Computed values

* Fm-3m Pt(100) on P21/c HfO2(111), fit 2: r2SCAN+rVV10 shortest interatomic distance across the interface 2.05 Å, interface dipole (ID) 0.800 eV
* Fm3̄m Pt (100) on a P2₁/m ZrSe₃ (001) substrate: r2SCAN+rVV10 shortest interatomic distance across the interface 2.39 Å, interface dipole (ID) 0.956 eV
* Fm3̄m Co₂FeGa (100) on a P3̄m1 Ba₃MgNb₂O₉ (011̄1) substrate: r2SCAN+rVV10 shortest interatomic distance across the interface 1.88 Å, interface dipole (ID) 0.123 eV
* Cmcm ZrSi2(010) on Fm-3m NaBr(100): r2SCAN+rVV10 shortest interatomic distance across the interface 3.07 Å
* Fm3̄m Ir (100) on a Fm3̄m Ba₂MgWO₆ (100) substrate: r2SCAN+rVV10 shortest interatomic distance across the interface 2.08 Å, interface dipole (ID) 1.43 eV
* P4₂/mnm TaO₂ (100) on a R3̄ ZnTiO₃ (0001) substrate: r2SCAN+rVV10 shortest interatomic distance across the interface 1.95 Å, interface dipole (ID) 0.824 eV
* Pm3̄m ScPt₃ (100) on a F4̄3m AlSb (100) substrate: r2SCAN+rVV10 shortest interatomic distance across the interface 2.41 Å, interface dipole (ID) -0.167 eV
* Cmcm TiSi₂ (010) on a R3̄m Sb₂Te₃ (0001) substrate: r2SCAN+rVV10 shortest interatomic distance across the interface 2.70 Å, interface dipole (ID) -0.638 eV
* Fm3̄m Li₂S (111) on a Fd3̄m Si (111) substrate, fit 2: r2SCAN+rVV10 shortest interatomic distance across the interface 2.23 Å
* P3121 BiPO4(10-10) on P-4m2 CdZnTe2(100) [zincblende (110)]: r2SCAN+rVV10 shortest interatomic distance across the interface 2.29 Å
* Fm-3m Ag(110) on Pnma Sb2Se3(100): r2SCAN+rVV10 shortest interatomic distance across the interface 2.64 Å, interface dipole (ID) -0.164 eV
* I4/mcm Ta₂Ni (101) on a Fm3̄m ZrO₂ (110) substrate: r2SCAN+rVV10 shortest interatomic distance across the interface 2.00 Å, interface dipole (ID) 1.17 eV